DFT results

Task: estimate the r2SCAN with semicore states result for a Ga atom (bonded to 4 O at 1.81 to 1.90 Å) in amorphous InGaZnO4 of low density (4.75 g/cm³) (defect-free, quenched sample 4) (remark: such values missed their lab check; a learned potential made the glass).
Answer: ⁷¹Ga quadrupolar coupling constant C_Q 17.0 MHz

Task: estimate the LAK on r2SCAN geometries result for a Ga atom (bonded to 4 O; 2.76 Å from the defect) at an O vacancy holding two H (charge +2; as one H on metal and a hydroxyl; the missing O was bonded to 3 Ga; nearest metals Ga at 1.8 Å, Ga at 1.9 Å, Ga at 2.2 Å, Ga at 2.8 Å and Ga at 2.9 Å) in amorphous Ga₂O₃ (a-Ga₂O₃) (remark: such values missed their lab check; a learned potential made the glass; the sign means little, as η is near 1).
Answer: ⁷¹Ga quadrupolar coupling constant C_Q 22.5 MHz

Task: estimate the LAK on r2SCAN geometries result for a Ga atom (bonded to 5 O at 1.88 to 2.08 Å) in amorphous In-Ga-O with In:Ga = 1:2 (quenched sample no. 2, free of defects) (remark: such values missed their lab check; a learned potential made the glass).
Answer: ⁷¹Ga quadrupolar coupling constant C_Q -14.5 MHz